First-principles data

an O vacancy near the interface of amorphous HfO2 on amorphous InGa3Zn2O8, 0.2 Å into the amorphous HfO2 from interface 1, at a site bonded to 2 Hf + 1 In / HISS (remark: one site in one model; shallow levels aren't counted; includes a wider rearrangement of the stack; a lower structure may be missing) / stable charge state q for any EF in the a-InGa3Zn2O8 gap: 2 e